DFT results

## GaAs on Ga3InAs4 at +0.3% strain, cation first
HSE06 with PBE spin-orbit shift and PBE potential alignment results
remark: positive if it keeps its carrier in the second material
conduction band offset: 0.181 eV